Computed values

Task: estimate the r2SCAN+rVV10 result for a free-standing (001) film of 6 cation layers cut from antipolar orthorhombic (Pbca) ZrO2 (indexed on a 10.1 × 5.3 × 5.1 Å cell, bare, doped with 2 Gd for Zr and 1 O vacancy per 53 Å² cell, dopants in the second cation layer) (remark: not checked against measurements).
Answer: dopant solution energy (bixbyite Gd2O3 consumed, monoclinic ZrO2 formed) -0.294 eV per Gd and Δ(E_vac,near − E_vac,far) on doping (faces near to and far from the dopants) 1.10 eV